Simulation summary

Calculations on the (100) surface of monoclinic BAsSe3 (P2_1/c) with r²SCAN+rVV10 yield an ionization energy of 6.0 eV.